Compound	Space group	Method	Real part of the dielectric constant at a wavelength of 633 nm	Imaginary part of the relative permittivity at 633 nm
Au4In3Sn3	Cm	DFT (r2SCAN)	-26	26
Ca2PdZn6	P-3m1	DFT (r2SCAN)	-21	16
Mg2PdAu8	C2/m	DFT (r2SCAN)	-12	8.8
CaAu2Sn	Fm-3m	DFT (r2SCAN)	-19	9.1
Sc2AgIn	P4/mmm	DFT (r2SCAN)	0.51	14
Y2NiGaGe5	Amm2	DFT (r2SCAN)	-0.01	17
LaPd3O4	Pm-3n	DFT (r2SCAN)	4.7	7.0
Ca2CuGa3	Pmm2	DFT (r2SCAN)	-5.9	22